1. Sc4AsP2Te [Cmmm]: DFT (LDA) (remark: doubtful: it includes the strain energy of another functional's geometry) E_form -1.5 eV/atom
2. RbMg4P2Sb [P4/mmm]: WC (remark: doubtful: it includes the strain energy of another functional's geometry) E_form -0.6 eV/atom
3. LaNiCu2 [R3m]: vdW-DF-cx E_form -0.1 eV/atom
4. ScZr2ZnN [P4/mmm]: PET-OMat-S (machine-learned potential) E_form -0.9 eV/atom
5. CdAlGeN3 [P21]: DFT-PBEsol E_form -0.5 eV/atom
6. MgAl2Se4 [P-42m]: r2SCAN+D4 E_form -1.1 eV/atom
7. InGaNSb [R3m]: DFT (LDA) (remark: doubtful: it includes the strain energy of another functional's geometry) E_form 0.0 eV/atom
8. Cu3AsSe2S2 [Cmm2]: DFT-PBEsol E_form -0.2 eV/atom
9. Zr2OS [P63/mmc]: rSCAN (remark: doubtful: it includes the strain energy of another functional's geometry) E_form -2.1 eV/atom
10. Cd2Cu5O7 [R3m]: DFT-HSE06 (remark: doubtful: it includes the strain energy of another functional's geometry) E_form -0.3 eV/atom
11. VMoN2 [P-3m1]: optB88-vdW E_form -0.9 eV/atom
12. ordered HgS0.75Te0.25 [Pmn21]: DFT-r2SCAN E_form -0.2 eV/atom
13. Mg2SiSeS3 [P1]: DFT-r2SCAN E_form -1.2 eV/atom
14. Pb4HgS5 [R-3m]: PET-MAD-S 1.6 (machine-learned potential) E_form -0.6 eV/atom
15. Ti5SnIn2O2 [I4/mmm]: DFT-r2SCAN E_form -1.1 eV/atom
16. Sc3Pd2Zn [P4/mmm]: TM E_form -0.7 eV/atom
17. ordered Cd0.8Zn0.2S [I-4m2]: DFT-PBEsol E_form -0.7 eV/atom
18. Mg2LaSi2 [P4/mmm]: WC E_form -0.5 eV/atom
19. HfIn2Al [I-4m2]: LAK E_form -0.1 eV/atom
20. RhAgCu2 [Fm-3m]: DFT-HSE06 (remark: doubtful: it includes the strain energy of another functional's geometry) E_form 0.1 eV/atom
21. PbSnSTe [P2/m]: DFT (LDA) E_form -0.4 eV/atom
22. In3AlN3P [Cm]: DFT (LDA) E_form -0.4 eV/atom
23. TaCoRh2 [P4/mmm]: DFT-HSE06 E_form -0.4 eV/atom
24. Hg3Zn5S5Se3 [P3m1]: DFT-HSE06 E_form -0.6 eV/atom